DFT results

When tetragonal YPt8 (space group No. 139) is calculated with DFT-r2SCAN, the free-carrier plasma frequency is 5.56 eV, the vF,rms is 4.22 ×10⁵ m/s, the ρ0 × λ is 7.85 ×10⁻¹⁶ Ω m², the lowest Drude plasma frequency is 5.50 eV, the plasma frequency along the direction where it is highest is 5.66 eV and the electrical resistivity times electron mean free path (ρ·λ) for transport along the best axis is 7.63 ×10⁻¹⁶ Ω m².
When orthorhombic La4SnCSb (space group No. 63) is calculated with DFT-r2SCAN, the atomic volume is 31.3 Å^3/atom.
We ran DFT-HSE06 on 9R-BaRuO3 (space group R-3m) and found that its calculated band gap is 1.41 eV.
When monoclinic C10H8N6O4Tl2 (space group No. 14) is calculated with r²SCAN+rVV10, the calculated minimum direct band gap is 2.17 eV and the calculated E_gap with SO coupling is 2.16 eV.
We ran DFT-r2SCAN on PuIr2Si2 (space group P4/nmm) and found that its bulk modulus B0 is 188 GPa.
We ran DFT-r2SCAN on monoclinic RbBiIF3 (space group No. 12) and found that its bandgap (r2SCAN, SOC not included) is 3.51 eV.
When monoclinic Tl2Cr2GeS6 (space group No. 12) is calculated with DFT-r2SCAN, the barycentre of the filled part of the Ge 4s band referenced to the valence band edge Ev is -9.43 eV, the germanium 4p occupation number per atom is 2.2, the sulfur 3p occupation number per atom is 4.6 and the barycentre of the filled part of the S 3p band referenced to the valence band edge Ev is -2.84 eV.
We ran DFT-r2SCAN on monoclinic BaCa(CO3)2 (space group No. 11) and found that its elastic tensor component C46 is -13.6 GPa.
We ran DFT-HSE06 on orthorhombic Cs3OsO5 (space group No. 63) and found that its calculated band gap is 1.47 eV.
We ran DFT-r2SCAN on orthorhombic Pd3Pt (space group No. 65) and found that its free-carrier plasma energy without interband screening is 6.86 eV, its minimum unscreened ħω_p over polarizations is 6.66 eV, its plasmonic quality factor −ε1/ε2 at 633 nm is 1.0, its solar absorptance αs (opaque) is 22 %, its fraction of daylight transmitted by a 10-nm-thick film is 21 % and its hyperbolic bandwidth is 0.00 eV.
When orthorhombic K2TiTeS2 (space group No. 63) is calculated with r²SCAN+rVV10, the elastic tensor component C44 is 18.5 GPa, the elastic tensor component C55 is 11.9 GPa and the elastic tensor component C66 is 10.4 GPa.
When orthorhombic Hf2Fe5GaB2 (space group No. 55) is calculated with DFT-r2SCAN, the ρ is 10.2 g/cc.